Simulation summary

Cu2CrS4, gold replacing copper in a sheet, 1 in 8 by PBEsol -> substitution energy 0.96 eV
V3Mn2Co (P4/mmm, #123) by SevenNet-0 (machine-learned potential) -> wavenumber of the lowest-lying optical phonon at the Brillouin zone centre (negative if imaginary) 77.54 cm-1
Ta2RuNiSi2 (R3m, #160) by optB86b-vdW -> hole effective mass mh* harmonically averaged over directions 0.618 m0
Pd6AgBi (P4/mmm, #123), neutral bismuth vacancy, 32-atom cell, from the pure elements by r²SCAN -> energy of formation 2.88 eV
Pd3AuP8 (R-3, #148), neutral phosphorus vacancy (next to 1 Au, 1 P and 2 Pd), 24-atom cell by r2SCAN+D3(BJ) -> electronic DOS in a window of about ±0.4 eV centered on the Fermi energy 0.274 states/eV per atom
Mg2Sc2Ir4B (I4/mmm, #139), carbon replacing boron, 1 in 4 by SOGGA11 (remark: doubtful: it includes the strain energy of another functional's geometry) -> substitution energy 1.24 eV
Sr2Au2PAs(11-20) surface (P-6m2, #187), 11.0 Å film by HSE06 (remark: doubtful: it includes the strain energy of another functional's geometry) -> surface energy γ 0.76 J m⁻²
TiAl2Cl8 (C2/c, #15), neutral titanium vacancy, 44-atom cell by r2SCAN+D3(BJ) -> cell spin magnetic moment 4 μ_B, highest spin moment of any atom 1.439 μ_B
La2PtN2(110) surface (I4/mmm, #139), 10.5 Å film by HSE06 -> E_vac − E_VBM 3.06 eV
In7GaTe3Se5 (P3m1, #156), arsenic replacing selenium (site 2 of 5), 1 in 15 by PBEsol+D3 (remark: doubtful) -> cell spin magnetic moment 0.384 μ_B, highest spin moment of any atom 0.038 μ_B
Rh3Pt(0001) surface (P63/mmc, #194), 4.4 Å film by PBEsol (remark: doubtful) -> electronic DOS in a window of about ±0.2 eV centered on the Fermi energy 1.679 states/eV per atom
FrRb2Br3(10-10) surface (P-3m1, #164), 12.8 Å film by SG4 -> CBM depth below vacuum 1.72 eV